Within r2SCAN molecular dynamics, the recoil ejection of Al from the surface of clean Al(111) + 29.0 H/nm² (kick along the outward normal to the Al atom, which has 6 Al-H and 1 Al-Al bonds to the surface and lies 1.93 Å below the highest atom, 0.83 nm² cell at 0 K, one trajectory after a recoil of 6.317 eV, the departing fragment being the kicked atoms with any ligands that hung on them, less any that have broken away) is found to have a Δz of the departing fragment at 8.21 fs of 0.53 angstrom, a Δz of the departing fragment at 17.69 fs of 1.07 angstrom, a Δz of the departing fragment at 27.1 fs of 1.55 angstrom, a Δz of the departing fragment at 37.51 fs of 2.04 angstrom, a Δz of the departing fragment at 48.7 fs of 2.50 angstrom and a Δz of the departing fragment at 65.25 fs of 3.03 angstrom.